Simulation summary

At the PET-OMat-S (machine-learned potential) level, Al4N2AsSb (P3m1) (at 10 GPa) shows a volume of 15 Å³/atom.

According to rSCAN, KHBr2 (I4/mcm) has an energy of formation of -1.2 eV/atom.

At the SCAN level, K2BaIrO4 (I-4m2) (+2% isotropic strain within the (001) plane) shows a largest spin moment on one atom of 1.655 μB.

According to SevenNet-l3i5 (machine-learned potential), Y3Pt2AuIn3 (P-62m) has a bulk modulus of 90 GPa.

At the MACE-MPA-0 (machine-learned potential) level, Ga2Al4P3As3 (Cm) shows a volume of 22 Å³/atom.

At the hybrid DFT (HSE06) level, RbCuGeF6 (P312) shows a calculated smallest direct gap of 3.107 eV.

At the DFT-PBEsol level, FeRh3Al2 (P4/mmm) (-2.4% biaxial strain in the (001) plane) shows a density of states within about 0.2 eV of the Fermi level of 0.507 states/eV per atom, a spin polarisation near the Fermi level of -53.25 %, a largest spin moment on one atom of 3.070 μB, a magnetocrystalline anisotropy (positive for an easy axis) of 0.004 meV/atom, a magnetocrystalline anisotropy per volume (positive for an easy axis) of 0.045 MJ/m³ and an orbital moment of the most magnetic element of 0.051 μB.

According to DFT (r2SCAN), BaBiSbB2O7 (R3) has a mean electron mass of 0.62 m_e.